Computed values

- CuSbPCl (P3m1), -1.5% biaxial strain in the (0001) plane: PBE+D3(BJ) volume per atom 20 A^3/atom
- wurtzite beryllium selenide (No. 186): GW (G0W0 from PBE) calculated lowest direct bandgap 5.375 eV [expt.: BeSe (zincblende, F-43m): smallest direct gap 5.5 eV (direct gap at zone centre)]
- CuZn2I6, sheet, on the lattice of CuNi2I6: r2SCAN (remark: doubtful) total magnetic moment per atom 0.1 μB per atom
- monoclinic CN3Ti4 (No. 12), ε_biax = +2.4% in the (001) plane: LDA electronic DOS in a window of about ±0.2 eV centered on the Fermi energy 0.371 states/eV per atom
- tetragonal Cu5Ni (No. 123), under uniaxial strain of -0.5% in the [100] direction: MEAM (force field) elastic strain energy 0.150 meV per atom, uniaxial stress σ (positive in tension) -0.832 GPa
- orthorhombic PtReS2Te2 (No. 44), ε_biax = +2% in the (100) plane: PBEsol electronic DOS in a window of about ±0.4 eV centered on the Fermi energy 0.473 states/eV per atom, elastic strain energy 4.367 meV per atom, mean biaxial stress (tension positive) 1.485 GPa
- orthorhombic InN6Sc4Y (No. 38): rev-vdW-DF2 calculated band gap 1.0 eV
- hexagonal NbS8W3 (No. 187): rev-vdW-DF2 length of lattice vector a 3.208 Å, cell parameter along the c axis 24.61 Å, ρ 6.820 g/cm3, nearest-neighbor distance averaged over all atoms 2.431 Å
- tetragonal O6TeW (No. 99): HSE06@PBE calculated lowest direct bandgap 2.920 eV
- tetragonal CN3Nb2Zr2 (No. 139), external pressure of 10 GPa: PBEsol volume per atom 11 A^3/atom
- Ta2SiGe (Pmm2): PET-OMAD-S (machine-learned potential) volume per atom 16 A^3/atom
- NbTiMoN3 (Amm2), +0.8% biaxial strain in the (001) plane: optB88-vdW electronic DOS in a window of about ±0.2 eV centered on the Fermi energy 0.115 states/eV per atom, elastic strain energy 2.952 meV per atom, mean biaxial stress (tension positive) 5.755 GPa